Computed values

Compound, Symmetry, Method, Bulk elastic modulus [GPa]
Rb4PCl, #187, PET-MAD-S 1.6 (machine-learned potential), 13
Sc4AlN5, #166, PBE, 206